Calculated properties

According to PET-OMAD-S (machine-learned potential), Sb₂O₅ (space group Fdd2) (-2% biaxial strain in the (001) plane) has an energy relative to the unstrained cell of 3.207 meV/atom and a mean in-plane stress, positive in tension of -1.774 GPa. According to GFN1-xTB (tight binding), AlP (space group P42/mnm) (+3% biaxial strain in the (100) plane, other dimensions held) has an energy relative to the unstrained cell of 17.59 meV/atom and a mean in-plane stress, positive in tension of 4.000 GPa. According to MACE-MPA-0 (machine-learned potential), La₂Mn₂O₃Te₂ (space group I4/mmm) (-0.8% biaxial strain in the (100) plane) has an energy relative to the unstrained cell of 0.989 meV/atom and a mean in-plane stress, positive in tension of -0.981 GPa. At the PET-OMat-S (machine-learned potential) level, B2 NiMn (space group Pm-3m) (+0.8% uniaxial strain along [110]) shows an energy relative to the unstrained cell of 0.297 meV/atom and a uniaxial stress, positive in tension of 1.018 GPa.